Computed values

Calculations on a freestanding HfO2 membrane with (112) faces and 8 cation layers, derived from the tetragonal P42/nmc polymorph (Miller indices refer to a 3.6 × 3.6 × 5.2 Å cell, 1×2 supercell, clean surfaces) with r²SCAN+rVV10 (remark: not checked against measurements; it may have no barrier to the lower form; only metastable) yield a surface energy per unit area (mean of both faces) of 2.1 J/m², a relative energy ΔE referenced to monoclinic P21/c bulk of 716.6 meV per cation, an energy relative to the most stable structure found for this film of 83 meV per cation and a magnitude of the vacuum-level offset between the two faces of 0.00 eV.